{"compound": "fcc Cu(100) roughened by 0.5 monolayer of its own atoms on random lattice sites", "system": "mean of 2 samples, 102 Å² surface cell", "method": "LAK + Boltzmann transport", "remark": "the same calculation in r2SCAN missed its lab check", "diffuseness 1 - p of electron scattering (share of drift momentum lost, 0 if specular)": 0.514, "added resistivity times thickness per surface of a thick film [μΩ cm nm]": 5.86}
{"compound": "bcc W(110) with 7.9 N atoms per nm², deposited at random and annealed", "system": "mean of 2 samples, 114 Å² surface cell", "method": "r²SCAN + Boltzmann transport", "remark": "this method missed its lab check", "diffuseness 1 - p of electron scattering (share of drift momentum lost, 0 if specular)": 0.598, "added resistivity times thickness per surface of a thick film (averaged over current directions) [μΩ cm nm]": 8.69, "added resistivity times thickness per surface of a thick film (current along [001]) [μΩ cm nm]": 11.48, "added resistivity times thickness per surface of a thick film (current along [1-10]) [μΩ cm nm]": 5.91}